First-principles data

* Hg₂SO₄ in P2/c: PBE0 PBE0 band gap 3.81 eV
* PaNaKr₂Cl₆ in Fm3̄m: PBE0 PBE0 band gap 4.99 eV